{"formula": "Nb2FeZn", "sg": "P4/mmm", "xc": "PBEsol", "ρ_calc [g/cm3]": 8.692, "⟨d_NN⟩ [Å]": 2.653, "lattice parameter along the a axis [Å]": 2.856, "c [Å]": 7.193, "average nearest-neighbor distance at the 13-coordinate Nb site [Å]": 2.796}
{"formula": "MnPdNiGa", "sg": "I-4m2", "xc": "SCAN", "remark": "doubtful: it includes the strain energy of another functional's geometry", "formation energy [eV per atom]": -0.47}
{"formula": "TaNbAu6Zn4", "sg": "P4/mmm", "case": "at 15 GPa", "xc": "OFR2", "density of states within about 0.4 eV of the Fermi energy [states/eV per atom]": 0.395}
{"formula": "indium beta-alumina (InAl11O17)", "case": "(10-10) in-plane biaxial strain of +2%, no out-of-plane cell relaxation", "xc": "PBEsol", "remark": "without LO-TO splitting", "ω_max(Γ) [cm-1]": 927}